Computed values

Q: What does LC-ωPBE give for cubic Rh4Mn4ZrHf3Ge4 (space group P-43m, no. 215) (remark: doubtful: it includes the strain energy of another functional's geometry)?
A: The energy of mixing from ZrMnRhGe and HfMnRhGe in the F-43m structure is -0.332 meV/atom.